Simulation summary

r²SCAN gives Mo₃Co₃SnGeSi₂ (space group Pm, no. 6) a mass density of 8.137 g/cc, an average nearest-neighbour interatomic distance of 2.338 Å, a lattice constant a of 5.951 Å, a b lattice parameter of 3.507 Å, a unit cell dimension c of 6.966 Å and a ∠(a, c) of the conventional cell of 91.43 degrees. GGA-PBEsol predicts that a Cr₂GaC MAX phase(101̄0) slab (slab thickness = 7.4 Å) has a magnetic moment per atom of 0.43 μ_B/atom. PET-MAD-S 1.6+D3(BJ) (machine-learned potential) predicts that OsRuAl₄ (space group C2/m, no. 12) has a volume per atom of 13.6 Å^3/atom. GGA-PBEsol predicts that a neutral N-on-As antisite (site 1 of 3) in B2NAs (space group Pm) (24-atom cell) has an avg. 1NN radial relaxation around the defect (+ outward, − inward) of -0.122 Å and a largest host-atom relaxation distance of 0.365 Å. LDA predicts that MgSc₂Ga₂ (space group P4/mbm, no. 127) has an electronic DOS in a window of about ±0.2 eV centered on the Fermi energy of 0.706 states/eV per atom. LDA predicts that an orthorhombic Ta₃N₅(001) slab (slab thickness = 15.4 Å) (remark: doubtful: it includes the strain energy of another functional's geometry) has a surface energy σ of 2.20 J m-2. GGA-PBEsol gives Mg₂Zn₂SnGe₃O₁₂ (space group R3, no. 146) (remark: doubtful: it includes the strain energy of another functional's geometry) a ΔHf of -1.91 eV per atom. LDA predicts that Sb substituting for Se in WMoS2Se2 (space group P-6m2) (1 in 8) (remark: doubtful: the moment doesn't fit the electron count, so bands are partly filled on this k-mesh) has a total magnetic moment per cell of 0.516 μ_B and a largest local magnetic moment (spin contribution) of 0.109 μ_B.